monoclinic MgHgO2 in C2/c by PBEsol (remark: without LO-TO splitting) -> maximum zone-center phonon frequency (no LO-TO splitting) 630 1/cm
hexagonal MgCuP in P63mc by PBEsol (remark: without LO-TO splitting) -> maximum zone-center phonon frequency (no LO-TO splitting) 322 1/cm
tetragonal W4Rh5Zn in P4/mmm by PBEsol (remark: without LO-TO splitting) -> maximum zone-center phonon frequency (no LO-TO splitting) 241 1/cm
tetragonal Ti4VGa3 in I4/mcm by PBEsol (remark: without LO-TO splitting) -> maximum zone-center phonon frequency (no LO-TO splitting) 317 1/cm
RhPd2Cu5 in I4/mmm by PBEsol (remark: without LO-TO splitting) -> maximum zone-center phonon frequency (no LO-TO splitting) 253 1/cm
monoclinic BaCa4Te5 in C2/m by PBEsol (remark: without LO-TO splitting) -> maximum zone-center phonon frequency (no LO-TO splitting) 195 1/cm
MgCuAs in P3m1 by MACE-MPA-0 (machine-learned potential) (remark: without LO-TO splitting) -> maximum zone-center phonon frequency (no LO-TO splitting) 269 1/cm
rhombohedral YHfN2 in R-3m by PBEsol (remark: without LO-TO splitting) -> maximum zone-center phonon frequency (no LO-TO splitting) 561 1/cm
Ti2Ta2Nb2C3 in C2/m by PET-MAD-S 1.6 (machine-learned potential) (remark: doubtful: it relaxed to a cell whose proportions differ from the given one's by over 8%; without LO-TO splitting) -> maximum zone-center phonon frequency (no LO-TO splitting) 656 1/cm
tetragonal La4CoBi2 in I4/mmm by PBEsol (remark: without LO-TO splitting) -> maximum zone-center phonon frequency (no LO-TO splitting) 136 1/cm
Hf2TaAu in P4/mmm by PET-MAD-S 1.6 (machine-learned potential) (remark: doubtful: it relaxed to a cell whose proportions differ from the given one's by over 8%; without LO-TO splitting) -> maximum zone-center phonon frequency (no LO-TO splitting) 154 1/cm
NaIBr2 in P63/mmc by PET-OMat-S (machine-learned potential) (remark: without LO-TO splitting) -> maximum zone-center phonon frequency (no LO-TO splitting) 202 1/cm
monoclinic Cd5SSe2Te2 in Cm by PET-MAD-S 1.6 (machine-learned potential) (remark: without LO-TO splitting) -> maximum zone-center phonon frequency (no LO-TO splitting) 254 1/cm
tetragonal Rb2HgGeSe4 in I-42m by PET-OMat-S (machine-learned potential) (remark: without LO-TO splitting) -> maximum zone-center phonon frequency (no LO-TO splitting) 254 1/cm
hexagonal Sc2Ni3Zn in P63/mmc by PBEsol (remark: without LO-TO splitting) -> maximum zone-center phonon frequency (no LO-TO splitting) 313 1/cm
Ti2IrGe2 in P4/mnc by PBEsol (remark: without LO-TO splitting) -> maximum zone-center phonon frequency (no LO-TO splitting) 339 1/cm
orthorhombic CaRhZn in Pnma by PBEsol (remark: without LO-TO splitting) -> maximum zone-center phonon frequency (no LO-TO splitting) 223 1/cm
LaCoPdSb2 in P4/nmm by MACE-MPA-0 (machine-learned potential) (remark: without LO-TO splitting) -> maximum zone-center phonon frequency (no LO-TO splitting) 220 1/cm
Pd4Cu3In2 in C2/m by PBEsol (remark: without LO-TO splitting) -> maximum zone-center phonon frequency (no LO-TO splitting) 208 1/cm
monoclinic HfTiMo2N4 in C2/m by PBEsol (remark: without LO-TO splitting) -> maximum zone-center phonon frequency (no LO-TO splitting) 613 1/cm
orthorhombic Ni2SnSb in Pmmn by SevenNet-0 (machine-learned potential) (remark: without LO-TO splitting) -> maximum zone-center phonon frequency (no LO-TO splitting) 215 1/cm
cubic TiNbVIr in F-43m by MACE-MPA-0 (machine-learned potential) (remark: without LO-TO splitting) -> maximum zone-center phonon frequency (no LO-TO splitting) 227 1/cm
orthorhombic Te2SeO7 in Pmn21 by SevenNet-l3i5+D3(BJ) (machine-learned potential) (remark: without LO-TO splitting) -> maximum zone-center phonon frequency (no LO-TO splitting) 852 1/cm
tetragonal ZrCr2Al4 in I4/mmm by SevenNet-l3i5 (machine-learned potential) (remark: without LO-TO splitting) -> maximum zone-center phonon frequency (no LO-TO splitting) 445 1/cm